Simulation summary

At the HSE06+BSE level, BaO2 [Pnma] shows a binding energy of the first direct exciton of 1.930 eV.
At the HSE06+BSE level, MgO [Fm-3m] shows a binding energy of the first direct exciton of 0.676 eV, a lowest optically allowed excitonic transition energy of 6.075 eV and an index of refraction at 589 nm (excitons included) of 1.742. Measurements on MgO (Fm-3m) find an exciton binding energy of 145 meV (rocksalt) and a refractive index of 1.74 (mean index).